Simulation summary

We ran RPBE-D3//r2SCAN+rVV10 on Hf(NEtMe)4 adsorbed on amorphous SiO2 with 4.1 F per nm² (coverage 0.69 per nm², intact) (remark: not checked against measurements; one small patch, and a learned potential made the glass; the surface is metastable, as it has a lower form) and found that its adsorption energy E_ads (negative = exothermic) is -1.01 eV.
We ran HSE06-D3//r2SCAN+rVV10 on HCHO on the Si(100)-(2×1):H surface, one H on every dimer atom (coverage 0.85 per nm², intact) (remark: not checked against measurements; at best metastable, as a reacted form is lower in r2SCAN+rVV10) and found that its adsorption energy E_ads (negative = exothermic) is -0.25 eV.
We ran rev-vdW-DF2//r2SCAN+rVV10 on SiH4 adsorbed at the bare (0001) face of α-Al2O3 (coverage 0.73 per nm², intact) (remark: not checked against measurements; at best metastable, as a reacted form is lower in r2SCAN+rVV10) and found that its adsorption energy E_ads (negative = exothermic) is -0.48 eV.
We ran HSE06-D3//r2SCAN+rVV10 on SiMe3(NHSiMe3) adsorbed on bare monoclinic HfO2(-111) (coverage 0.76 per nm², intact) (remark: not checked against measurements; at best metastable, as a reacted form is lower in r2SCAN+rVV10) and found that its adsorption energy E_ads (negative = exothermic) is -1.71 eV.